Calculated properties

According to r2SCAN+rVV10, BaCaSi [Pnma] has a calculated band gap of 0.4 eV. According to HSE06, Ga3AsTe3 [Cm] has a calculated Eg^dir of 0.40 eV and a calculated SOC-corrected band gap of 0.31 eV.